DFT-PBEsol run on WCoPt6 (Fmmm, No. 69) finished: average DOS within approximately ±0.2 eV of the Fermi level = 0.877 states/eV per atom, spin polarization around the Fermi energy = -19.52 %, maximum site-projected spin moment = 1.681 μ_B
PBEsol+SOC run on CaAuZn2Ge (I4mm, No. 107) finished: average DOS within approximately ±0.2 eV of the Fermi level = 0.335 states/eV per atom
DFT (LDA) run on 1T-palladium ditelluride finished: average DOS within approximately ±0.2 eV of the Fermi level = 0.489 states/eV per atom, ⟨v_F⟩ = 6.425 10⁵ m/s
SCAN+rVV10 run on Ir2Ni4Sn2C (P4/mmm, No. 123) finished: average DOS within approximately ±0.2 eV of the Fermi level = 0.613 states/eV per atom
AM05 run on Sr2RhPtSi2 (P-4m2), on the lattice of Sr2RhCoSi2 finished: average DOS within approximately ±0.2 eV of the Fermi level = 0.364 states/eV per atom
DFT-PBEsol run on Co4PtAl5 (P4/mmm, No. 123), +0.8% biaxial strain in the (001) plane finished: average DOS within approximately ±0.2 eV of the Fermi level = 0.411 states/eV per atom, energy relative to the unstrained structure = 1.272 meV per atom, mean in-plane stress (negative in compression) = 2.124 GPa
AM05 run on RuCu3Al3 (R3m), +2% uniaxial strain along [11-20], other dimensions held finished: average DOS within approximately ±0.2 eV of the Fermi level = 0.540 states/eV per atom
vdW-DF2 run on LaCu2Ga2 (P4/nmm), on the lattice of LaIr2Ga2 finished: average DOS within approximately ±0.2 eV of the Fermi level = 0.710 states/eV per atom
DFT-PBEsol run on SnGe (C2/m, No. 12), -3.6% biaxial strain in the (010) plane, other dimensions held finished: average DOS within approximately ±0.2 eV of the Fermi level = 0.387 states/eV per atom, energy relative to the unstrained structure = 35.01 meV per atom, mean in-plane stress (negative in compression) = -7.636 GPa
HSE06+D3(BJ) run on SbSe2 (R-3m, No. 166) finished: average DOS within approximately ±0.2 eV of the Fermi level = 0.488 states/eV per atom
TM run on Ta2Co (I4/mcm, No. 140), -2% biaxial strain in the (110) plane (remark: doubtful: the average over energy may be far from the value at the Fermi level itself, and can even change the other way) finished: average DOS within approximately ±0.2 eV of the Fermi level = 0.843 states/eV per atom
DFT (LDA) run on KSc2Cl6 (P-31m, No. 162), on the lattice of KSc2Br6 finished: average DOS within approximately ±0.2 eV of the Fermi level = 1.320 states/eV per atom